Computed values

formula; symmetry; theory; result
NiCuSe2; Pc; r²SCAN; "mean Cu Bader volume 12.2 Å³; mean Ni Bader volume 11.7 Å³; mean Se Bader volume 21.6 Å³"
FrSiS3; Cc; r2SCAN+rVV10; "mean Fr Bader volume 41.4 Å³; mean Si Bader volume 5.9 Å³; mean S Bader volume 32.7 Å³"